First-principles data

At the r2SCAN+rVV10 level, diamond-structured C(001) with an Au(111) overlayer shows a spacing of 2.01 Å. According to r2SCAN+rVV10, an orthorhombic perovskite KNbO3(010)/orthorhombic perovskite GdGaO3(001) stack has a work of separation of 2.68 J/m², a shortest distance across of 1.97 Å and an interface dipole of 0.06 eV. At the r2SCAN+rVV10 with HSE06 band edges level, a film of body-centered cubic Ta(110) on hexagonal BeO(11-20) (remark: this method failed a lab check: a barrier's change between two metals on one substrate) shows an electron barrier of 4.53 eV and a hole barrier of 5.06 eV. At the r2SCAN level, a Dy contact on GaSb(100) shows an interface energy of -2.53 J/m². At the r2SCAN level, an a-SiO2/largely crystalline HfO2 stack with a dipole layer of 75% Li/25% Al oxide (remark: a learned potential made the glass) shows a threshold shift of -0.633 V, an added thickness of 1.198 Å and an energy per cation from its crystalline oxide of -0.407 eV. At the r2SCAN+rVV10 with HSE06 band edges level, a SiO2(001) [P41212]/polar orthorhombic ZrO2(100) stack shows a valence offset (film less substrate) of -0.96 eV and a conduction offset (film less substrate) of 1.10 eV. At the r2SCAN with HSE06 band edges level, a PdSi contact on Ga2AsSb(001) (remark: this method failed a lab check: a barrier's change between two contacts on one III–V crystal; this method failed a lab check: a barrier's change between two nitrides or other such compounds on Si or Ge) shows an electron barrier of 0.16 eV and a hole barrier of 0.25 eV. According to r2SCAN+rVV10, a tetragonal MgF2(100)/rutile-type RuO2(100) stack (remark: this method missed its lab check) has a static permittivity of the film's bulk crystal along the normal of 5.29 and an electronic permittivity of the film's bulk crystal along the normal of 1.96. According to r2SCAN, amorphous Ge0.9Si0.1O2 on 4H-SiC (remark: a learned potential made the glass) has an insulator density of 3.483 g/cm³ and an insulator's optical permittivity of 2.513. At the r2SCAN with HSE06 band edges level, a RuGa contact on In2AsP(001) (remark: this method failed its lab check) shows an electron barrier of 0.03 eV and a hole barrier of 0.72 eV. According to r2SCAN+rVV10, 2L-Sr3Fe2O5Br2 has a work of separation of 0.32 J/m², a shear stiffness of 31.8 GPa/nm and a gap between the layers' outermost nuclei of 2.567 Å. At the r2SCAN+rVV10 level, a hexagonal YB2(10-11)/body-centered cubic Na(110) stack shows a work of separation of 1.01 J/m², a shortest distance across of 2.70 Å and a contact potential of 0.51 eV. At the r2SCAN+rVV10 level, a cubic ZnS(110)/monoclinic Al2O3(100) stack shows a work of separation of 0.36 J/m², a shortest distance across of 2.24 Å and an interface dipole of 0.32 eV. According to r2SCAN+rVV10, a palmierite-type Ba3P2O8(0001)/rhombohedral MgPSe3(0001) stack has a work of separation of 0.24 J/m², a shortest distance across of 3.45 Å and an interface dipole of -0.34 eV. According to r2SCAN with HSE06 band edges, a VRh3 contact on InGaP2(001) (remark: this method failed its lab check) has an electron barrier of 0.92 eV and a hole barrier of 0.81 eV. According to r2SCAN+rVV10, VC(110) with a Sb(0001) overlayer has a spacing of 2.07 Å. At the r2SCAN+rVV10 level, a hexagonal Zr(10-11)/Co2Si-type Ni2Ge(001) stack shows a work of separation of 4.54 J/m², a shortest distance across of 2.43 Å and a contact potential of -0.83 eV. At the r2SCAN+rVV10 level, a NaCl-type NdN(100)/hexagonal Li3As(0001) stack shows a work of separation of 1.26 J/m², a shortest distance across of 1.93 Å and an interface dipole of 0.21 eV. According to r2SCAN with HSE06 band edges, a Tm contact on AlGaN2(0001) (remark: this method failed its lab check; 4f levels left out) has an electron barrier of 1.53 eV and a hole barrier of 2.65 eV. According to r2SCAN, Tl in place of Ge or Si at the interface of Ge on Si(111) (1.95×10¹⁴ per cm²) has an energy relative to the main interface site (in place of Si, in the interior of Si) of 0.32 eV, an energy relative to the main interface site (in place of Si, in the sixth atomic layer of Si) of 0.32 eV, an energy relative to the main interface site (in place of Si, in the third atomic layer of Si) of 0.28 eV, an energy relative to the main interface site (in place of Si, in the second atomic layer of Si) of 0.25 eV, an energy relative to the main interface site (in place of Si, in the first atomic layer of Si) of 0.17 eV and an energy relative to the main interface site (in place of Ge, in the first atomic layer of Ge) of 0.06 eV. According to r2SCAN+rVV10, Fm-3m Ir(100) on P4/nmm PrOCl(001) (remark: this method failed a lab check: work of separation) has a work of separation of 0.78 J/m². According to r2SCAN+rVV10 with dielectric-dependent hybrid r2SCAN band edges, a cubic InP(110)/tetragonal CuInSe2(110) stack has a valence offset (film less substrate) of -0.24 eV. According to r2SCAN+rVV10 with HSE06 band edges, P6/mmm YSi2(10-10) on Pnma PrScO3(101) (remark: this method failed a lab check: a barrier's change between two metals on one substrate; 4f levels left out) has an electron barrier of 1.85 eV and a hole barrier of 4.22 eV. According to r2SCAN+rVV10, a hexagonal Co(10-10)/tetragonal K2HgO2(001) stack (remark: this method failed a lab check: work of separation) has a work of separation of 1.28 J/m².